Computed values

r2SCAN+D3(BJ)-ATM gives Y2Pd2Ga [P4/mbm, tetragonal] (remark: doubtful) a density of states within about 0.2 eV of the Fermi level of 0.456 states/eV per atom.